DFT results

non-crystalline In–Ga–Zn oxide with [In]:[Ga]:[Zn] = 4:1:1, metal with the most spin at an O vacancy holding one H (charge 0; with one electron trapped on metals); LAK on r2SCAN geometries (remark: not checked against measurements; a learned potential made the glass; the isotropic part lacks core polarization; such forms are almost never the stable ones; most sites may ionize in a larger cell; some sites aren't minima in HSE06; some sites ionize in HSE06; some sites have a separate and much higher structure than the next lower charge's); isotropic ⁶⁹Ga hyperfine coupling, mean over 5 sites where that is Ga 1472 MHz; lowest isotropic ⁶⁹Ga hyperfine coupling constant among 5 sites where that is Ga 1034 MHz; isotropic ⁶⁹Ga hyperfine coupling, highest of 5 sites where that is Ga 2194 MHz; A_iso of ⁶⁹Ga, 1σ scatter over 5 sites where that is Ga 534 MHz
amorphous ternary oxide containing indium and gallium in a mole ratio of 1 to 5, Ga atom (neighbours O at 1.82, 1.87, 1.88 and 1.89 Å; nearest metal Ga at 2.89 Å; 6.57 Å from the defect) at an O vacancy holding one H (charge 0; as H on metal; the missing O was bonded to 1 In and 2 Ga; nearest metals Ga at 1.8 Å, Ga at 2.2 Å, In at 2.2 Å, Ga at 2.9 Å and Ga at 3.3 Å); r2SCAN (remark: not checked against measurements; a learned potential made the glass; it may ionize in a larger cell; this method's Ga and In couplings were 30 to 70% too small in two measured radicals; the isotropic part lacks core polarization; this form is never the stable one in HSE06); A_iso(⁶⁹Ga) 131 MHz; gallium-69 principal hyperfine value of least magnitude 128 MHz; ⁶⁹Ga hyperfine tensor eigenvalue of second-largest magnitude 128 MHz; principal value of A(⁶⁹Ga) with the largest magnitude 136 MHz
amorphous ternary oxide containing gallium and zinc in a mole ratio of 2 to 1, Ga atom (neighbours O at 1.87, 1.89 and 1.93 Å; nearest metal Ga at 2.98 Å; 3.31 Å from the defect) with the most spin in its sphere at an O vacancy holding one H (charge 0; as H on metal; the missing O was bonded to 2 Ga and 1 Zn; nearest metals Ga at 1.8 Å, Ga at 1.9 Å, Zn at 3.3 Å, Ga at 3.3 Å and Ga at 3.3 Å); LAK on r2SCAN geometries (remark: not checked against measurements; a learned potential made the glass; the structure isn't a minimum in HSE06; it may ionize in a larger cell; the isotropic part lacks core polarization; this form is never the stable one in HSE06); A_iso(⁶⁹Ga) 3301 MHz; gallium-69 principal hyperfine value of least magnitude 3234 MHz; ⁶⁹Ga hyperfine tensor eigenvalue of second-largest magnitude 3234 MHz; principal value of A(⁶⁹Ga) with the largest magnitude 3437 MHz
amorphous ternary oxide containing gallium and zinc in a mole ratio of 1 to 2, Ga atom (neighbours O at 1.83, 1.83, 1.87 and 1.89 Å; nearest metal Ga at 2.93 Å; 4.3 Å from the defect) at an O vacancy with one H 2.9 Å away (charge 0; as H on metal; the missing O was bonded to 1 Ga and 3 Zn; the metals nearest to the vacant site are Zn at 1.7 Å, Zn at 1.9 Å, Ga at 3.4 Å, Zn at 3.4 Å and Ga at 3.6 Å); HSE06 on r2SCAN geometries (remark: not checked against measurements; a learned potential made the glass; this method's Ga and In couplings were 30 to 70% too small in two measured radicals; the isotropic part lacks core polarization; this form is never the stable one in HSE06); A_iso(⁶⁹Ga) 20.2 MHz; gallium-69 principal hyperfine value of least magnitude 19.6 MHz; ⁶⁹Ga hyperfine tensor eigenvalue of second-largest magnitude 19.9 MHz; principal value of A(⁶⁹Ga) with the largest magnitude 21.0 MHz
amorphous In-Ga oxide (In:Ga = 3:1), Ga atom (neighbours O at 1.82, 1.82 and 1.95 Å; nearest metal In at 3.05 Å; 1.74 Å from the defect) with the most spin in its sphere at an O vacancy (charge +1; the missing O was bonded to 2 In and 1 Ga; nearest metals Ga at 1.7 Å, In at 2.3 Å, In at 2.4 Å, In at 3.1 Å and Ga at 3.5 Å); r2SCAN (remark: not checked against measurements; a learned potential made the glass; this method's Ga and In couplings were 30 to 70% too small in two measured radicals; the isotropic part lacks core polarization; this form is never the stable one in HSE06); A_iso(⁶⁹Ga) 1716 MHz; gallium-69 principal hyperfine value of least magnitude 1647 MHz; ⁶⁹Ga hyperfine tensor eigenvalue of second-largest magnitude 1650 MHz; principal value of A(⁶⁹Ga) with the largest magnitude 1852 MHz
a-InGaZnO4 (low density, 5.53 g/cc), metal with the most spin at an O vacancy holding one H (charge 0; with one electron trapped on metals); r2SCAN (remark: not checked against measurements; a learned potential made the glass; this method's Ga and In couplings were 30 to 70% too small in two measured radicals; the isotropic part lacks core polarization; such forms are almost never the stable ones; some sites may ionize in a larger cell; some sites aren't minima in HSE06); isotropic ⁶⁹Ga hyperfine coupling, mean over 4 sites where that is Ga 2083 MHz; lowest isotropic ⁶⁹Ga hyperfine coupling constant among 4 sites where that is Ga 1327 MHz; isotropic ⁶⁹Ga hyperfine coupling, highest of 4 sites where that is Ga 3229 MHz; A_iso of ⁶⁹Ga, 1σ scatter over 4 sites where that is Ga 903 MHz
amorphous Ga2O3, Ga atom (neighbours O at 1.86, 1.90, 1.92, 1.97 and 1.99 Å; nearest metal Ga at 2.95 Å; 3.68 Å from the defect) at an O vacancy holding one H (charge 0; as H on metal; the missing O was bonded to 3 Ga; nearest metals Ga at 1.9 Å, Ga at 2.2 Å, Ga at 2.3 Å, Ga at 3.0 Å and Ga at 3.5 Å); HSE06 on r2SCAN geometries (remark: not checked against measurements; a learned potential made the glass; this method's Ga and In couplings were 30 to 70% too small in two measured radicals; the isotropic part lacks core polarization; this form is never the stable one in HSE06); A_iso(⁶⁹Ga) 34.9 MHz; gallium-69 principal hyperfine value of least magnitude 32.5 MHz; ⁶⁹Ga hyperfine tensor eigenvalue of second-largest magnitude 33.1 MHz; principal value of A(⁶⁹Ga) with the largest magnitude 39.0 MHz
non-crystalline In–Ga–Zn oxide with [In]:[Ga]:[Zn] = 1:3:6, Ga atom (neighbours O at 1.83, 1.85, 1.87 and 1.97 Å; nearest metal In at 3.00 Å; 5.9 Å from the defect) at an O vacancy holding one H (charge 0; as H on metal; the missing O was bonded to 4 Zn; nearest metals Zn at 1.8 Å, Zn at 2.2 Å, Zn at 2.8 Å, Zn at 2.9 Å and In at 3.4 Å); HSE06 on r2SCAN geometries (remark: not checked against measurements; a learned potential made the glass; it may ionize in a larger cell; this method's Ga and In couplings were 30 to 70% too small in two measured radicals; the isotropic part lacks core polarization; this form is never the stable one in HSE06); A_iso(⁶⁹Ga) 62.7 MHz; gallium-69 principal hyperfine value of least magnitude 60.3 MHz; ⁶⁹Ga hyperfine tensor eigenvalue of second-largest magnitude 60.5 MHz; principal value of A(⁶⁹Ga) with the largest magnitude 67.3 MHz
non-crystalline In–Ga–Zn oxide with [In]:[Ga]:[Zn] = 3:2:1, Ga atom (neighbours O at 1.84, 1.85 and 1.87 Å; nearest metal In at 2.89 Å; 1.88 Å from the defect) with the most spin in its sphere at an O vacancy with one H 3.4 Å away (charge 0; as H on metal; the missing O was bonded to 2 In and 2 Ga; the metals nearest to the vacant site are Ga at 1.9 Å, In at 2.0 Å, Zn at 2.2 Å, Ga at 2.9 Å and Zn at 3.7 Å); r2SCAN (remark: not checked against measurements; a learned potential made the glass; this method's Ga and In couplings were 30 to 70% too small in two measured radicals; the isotropic part lacks core polarization; this form is never the stable one in HSE06); A_iso(⁶⁹Ga) 1393 MHz; gallium-69 principal hyperfine value of least magnitude 1336 MHz; ⁶⁹Ga hyperfine tensor eigenvalue of second-largest magnitude 1340 MHz; principal value of A(⁶⁹Ga) with the largest magnitude 1502 MHz
amorphous In-Ga oxide (In:Ga = 1:2), Ga atom (neighbours O at 1.85, 1.85, 1.87 and 1.90 Å; nearest metal In at 2.97 Å; 3.08 Å from the defect) at an O vacancy holding one H (charge 0; as H on metal; the missing O was bonded to 3 Ga; nearest metals Ga at 1.6 Å, Ga at 2.2 Å, Ga at 2.6 Å, Ga at 2.8 Å and Ga at 3.1 Å); LAK on r2SCAN geometries (remark: not checked against measurements; a learned potential made the glass; the isotropic part lacks core polarization; this form is never the stable one in HSE06); A_iso(⁶⁹Ga) 16.7 MHz; gallium-69 principal hyperfine value of least magnitude 15.4 MHz; ⁶⁹Ga hyperfine tensor eigenvalue of second-largest magnitude 15.7 MHz; principal value of A(⁶⁹Ga) with the largest magnitude 19.0 MHz
amorphous ternary oxide containing gallium and zinc in a mole ratio of 5 to 1, Ga atom (neighbours O at 1.81, 1.90, 1.91, 1.94 and 2.15 Å; nearest metal Ga at 2.94 Å; 3.14 Å from the defect) at an O vacancy holding one H (charge 0; as H on metal; the missing O was bonded to 2 Ga and 1 Zn; nearest metals Ga at 1.6 Å, Zn at 2.1 Å, Ga at 2.8 Å, Ga at 3.1 Å and Ga at 3.2 Å); HSE06 on r2SCAN geometries (remark: not checked against measurements; a learned potential made the glass; this method's Ga and In couplings were 30 to 70% too small in two measured radicals; the isotropic part lacks core polarization; this form is never the stable one in HSE06); A_iso(⁶⁹Ga) 65.4 MHz; gallium-69 principal hyperfine value of least magnitude 64.2 MHz; ⁶⁹Ga hyperfine tensor eigenvalue of second-largest magnitude 64.7 MHz; principal value of A(⁶⁹Ga) with the largest magnitude 67.1 MHz
amorphous ternary oxide containing gallium and zinc in a mole ratio of 1 to 1, Ga atom (neighbours O at 1.83, 1.85, 1.86 and 1.88 Å; nearest metal Zn at 3.01 Å; 6.36 Å from the defect) at an O vacancy holding one H (charge 0; as H on metal; the missing O was bonded to 2 Ga and 2 Zn; nearest metals Zn at 1.8 Å, Ga at 2.1 Å, Zn at 2.6 Å, Ga at 2.8 Å and Zn at 3.1 Å); HSE06 on r2SCAN geometries (remark: not checked against measurements; a learned potential made the glass; it may ionize in a larger cell; this method's Ga and In couplings were 30 to 70% too small in two measured radicals; the isotropic part lacks core polarization; this form is never the stable one in HSE06); A_iso(⁶⁹Ga) 71.8 MHz; gallium-69 principal hyperfine value of least magnitude 71.2 MHz; ⁶⁹Ga hyperfine tensor eigenvalue of second-largest magnitude 71.9 MHz; principal value of A(⁶⁹Ga) with the largest magnitude 72.1 MHz